Computed values

* AsS2 (space group C2/m), +2% uniaxial strain along [010]: vdW-DF-C09 hole conductivity effective mass (directional harmonic mean) 0.383 m_0
* C6H2Br2N2O (space group P2_12_12_1), at 3 gigapascals: r²SCAN+D3(BJ) (remark: doubtful) hole conductivity effective mass (directional harmonic mean) 8.753 m_0
* C3H3BrN2O3 (space group P21/m): HISS (remark: doubtful) hole conductivity effective mass (directional harmonic mean) 2.642 m_0
* Al1 As1 In1 P1 (space group Pmm2), at 6 gigapascals: AM05 hole conductivity effective mass (directional harmonic mean) 0.223 m_0
* beta-tetrathiafulvalene (C6H4S4), at 0.5 gigapascals: MGGAC hole conductivity effective mass (directional harmonic mean) 2.295 m_0
* As2 Ba1 Ge1 Sr1 (space group P2_1), +0.75% equibiaxial strain in (001): DFT-PBEsol hole conductivity effective mass (directional harmonic mean) 0.676 m_0, E(ε) − E(0) 0.781 meV atom⁻¹, average in-plane stress (tensile positive) 0.616 GPa
* Ge2 O6 Ti1 (space group P-31m), fixed ZrGe2O6 cell: TPSS (remark: doubtful) hole conductivity effective mass (directional harmonic mean) 1.462 m_0
* Ge3 O8 Zr1 (space group C2/m): mBJ hole conductivity effective mass (directional harmonic mean) 1.924 m_0
* alpha-PbO2-type SnO2 (space group Pbcn), -1.5% biaxial strain in the (100) plane: SCAN (remark: doubtful) hole conductivity effective mass (directional harmonic mean) 1.564 m_0
* C8H6N2S6 (space group P2_1/c): r²SCAN+D3(BJ) hole conductivity effective mass (directional harmonic mean) 1.041 m_0
* C2H7N3S2 (space group P-1): rVV10 (remark: doubtful) hole conductivity effective mass (directional harmonic mean) 3.874 m_0
* Cd3 S1 Te4 Zn2 (space group R3m): DFT (r2SCAN) hole conductivity effective mass (directional harmonic mean) 0.248 m_0